{"compound": "CuP4S3Br", "space_group": "P-1", "method": "r²SCAN+rVV10", "in-plane effective electron mass m*e,∥ [m_0]": 2.8, "electron DOS mass mde [m_0]": 3.9, "conduction band effective density of states Nc at room temperature [cm⁻³]": 2e+20, "gap to the next-higher conduction band [eV]": 0.00, "mh [m_0]": 2.1, "effective hole mass in the layer plane [m_0]": 1.4}
{"compound": "C7H14ClN10O6Sm", "space_group": "P-1", "method": "r²SCAN+rVV10", "in-plane effective electron mass m*e,∥ [m_0]": 21, "electron DOS mass mde [m_0]": 9.9, "conduction band effective density of states Nc at room temperature [cm⁻³]": 7.8e+20, "gap to the next-higher conduction band [eV]": 0.00, "mh [m_0]": 28, "effective hole mass in the layer plane [m_0]": 31}
{"compound": "C6H18Cl4MnN2", "space_group": "P21/c", "method": "r²SCAN+rVV10", "in-plane effective electron mass m*e,∥ [m_0]": 13, "electron DOS mass mde [m_0]": 11, "conduction band effective density of states Nc at room temperature [cm⁻³]": 9.1e+20, "splitting between the lowest CB and the next like-spin CB [eV]": 0.02, "mh [m_0]": 14, "effective hole mass in the layer plane [m_0]": 9.5}
{"compound": "CeCl6F2", "space_group": "P-1", "method": "r²SCAN+rVV10", "in-plane effective electron mass m*e,∥ [m_0]": 23, "electron DOS mass mde [m_0]": 25, "conduction band effective density of states Nc at room temperature [cm⁻³]": 3.2e+21, "gap to the next-higher conduction band [eV]": 0.02, "mh [m_0]": 5.4, "effective hole mass in the layer plane [m_0]": 3.6}
{"compound": "Tl2SrSe2O6", "space_group": "C2/m", "method": "r²SCAN+rVV10", "in-plane effective electron mass m*e,∥ [m_0]": 0.57, "electron DOS mass mde [m_0]": 0.72, "conduction band effective density of states Nc at room temperature [cm⁻³]": 1.5e+19, "gap to the next-higher conduction band [eV]": 1.12, "mh [m_0]": 1.5, "effective hole mass in the layer plane [m_0]": 2.8}
{"compound": "C18H26Mo4N6O14", "space_group": "P-1", "method": "r²SCAN+rVV10", "in-plane effective electron mass m*e,∥ [m_0]": 2.3, "electron DOS mass mde [m_0]": 7.6, "conduction band effective density of states Nc at room temperature [cm⁻³]": 5.3e+20, "gap to the next-higher conduction band [eV]": 0.11, "mh [m_0]": 27, "effective hole mass in the layer plane [m_0]": 43}
{"compound": "manganese platinum selenide (Mn2PtSe6)", "space_group": "C2/m", "method": "r²SCAN+rVV10", "in-plane effective electron mass m*e,∥ [m_0]": 0.83, "electron DOS mass mde [m_0]": 3.8, "conduction band effective density of states Nc at room temperature [cm⁻³]": 1.8e+20, "splitting between the lowest CB and the next like-spin CB [eV]": 0.10, "mh [m_0]": 0.87, "effective hole mass in the layer plane [m_0]": 1.8}
{"compound": "BiPCl", "space_group": "C2/m", "method": "r²SCAN+rVV10", "in-plane effective electron mass m*e,∥ [m_0]": 0.31, "electron DOS mass mde [m_0]": 0.48, "conduction band effective density of states Nc at room temperature [cm⁻³]": 8.4e+18, "gap to the next-higher conduction band [eV]": 1.00, "mh [m_0]": 0.64, "effective hole mass in the layer plane [m_0]": 0.49}
{"compound": "NpSeBr", "space_group": "Pmmn", "method": "r²SCAN+rVV10", "in-plane effective electron mass m*e,∥ [m_0]": 3.6, "electron DOS mass mde [m_0]": 5.9, "conduction band effective density of states Nc at room temperature [cm⁻³]": 3.6e+20, "splitting between the lowest CB and the next like-spin CB [eV]": 0.00, "mh [m_0]": 3.0, "effective hole mass in the layer plane [m_0]": 2.0}
{"compound": "Co(C4H6N8)(N3)2", "space_group": "P-1", "method": "r²SCAN+rVV10", "in-plane effective electron mass m*e,∥ [m_0]": 29, "electron DOS mass mde [m_0]": 17, "conduction band effective density of states Nc at room temperature [cm⁻³]": 1.8e+21, "splitting between the lowest CB and the next like-spin CB [eV]": 1.07, "mh [m_0]": 3.3, "effective hole mass in the layer plane [m_0]": 2.2}
{"compound": "lithium mercury chloride (LiHgCl3)", "space_group": "Cmc21", "method": "r²SCAN+rVV10", "in-plane effective electron mass m*e,∥ [m_0]": 0.46, "electron DOS mass mde [m_0]": 0.51, "conduction band effective density of states Nc at room temperature [cm⁻³]": 9.1e+18, "gap to the next-higher conduction band [eV]": 1.31, "mh [m_0]": 3.0, "effective hole mass in the layer plane [m_0]": 2.4}
{"compound": "zinc protactinium chloride (ZnPaCl6)", "space_group": "C2/m", "method": "r²SCAN+rVV10", "in-plane effective electron mass m*e,∥ [m_0]": 2.8, "electron DOS mass mde [m_0]": 3.7, "conduction band effective density of states Nc at room temperature [cm⁻³]": 1.8e+20, "splitting between the lowest CB and the next like-spin CB [eV]": 0.07, "separation between the spin-up and spin-down conduction band minima [eV]": 0.50, "valence band DOS mass [m_0]": 22}
{"compound": "lithium palladium chloride (LiPdCl4)", "space_group": "P-1", "method": "r²SCAN+rVV10", "in-plane effective electron mass m*e,∥ [m_0]": 2.3, "electron DOS mass mde [m_0]": 5.8, "conduction band effective density of states Nc at room temperature [cm⁻³]": 3.5e+20, "splitting between the lowest CB and the next like-spin CB [eV]": 0.00, "mh [m_0]": 9.8, "effective hole mass in the layer plane [m_0]": 7.8}
{"compound": "indium chromium sulfide (InCrS2)", "space_group": "Cm", "method": "r²SCAN", "in-plane effective electron mass m*e,∥ [m_0]": 0.97, "electron DOS mass mde [m_0]": 4.1, "conduction band effective density of states Nc at room temperature [cm⁻³]": 2.1e+20, "splitting between the lowest CB and the next like-spin CB [eV]": 0.07, "mh [m_0]": 2.4, "effective hole mass in the layer plane [m_0]": 2.2}
{"compound": "Sb2OSe2", "space_group": "C2/m", "method": "r²SCAN+rVV10", "in-plane effective electron mass m*e,∥ [m_0]": 2.5, "electron DOS mass mde [m_0]": 1.2, "conduction band effective density of states Nc at room temperature [cm⁻³]": 3.3e+19, "gap to the next-higher conduction band [eV]": 0.54, "mh [m_0]": 1.2, "effective hole mass in the layer plane [m_0]": 1.0}
{"compound": "C13H9ClCu2N4", "space_group": "P-1", "method": "r²SCAN+rVV10", "in-plane effective electron mass m*e,∥ [m_0]": 1.5, "electron DOS mass mde [m_0]": 2.0, "conduction band effective density of states Nc at room temperature [cm⁻³]": 7.1e+19, "gap to the next-higher conduction band [eV]": 0.13, "mh [m_0]": 21, "effective hole mass in the layer plane [m_0]": 16}